{"compound": "CoPt3", "space_group": "C2/m", "system": "+3.6% biaxial strain in the (001) plane", "method": "MEAM (force field)", "softest optical mode frequency at q = 0 (negative if unstable) [1/cm]": 103.4}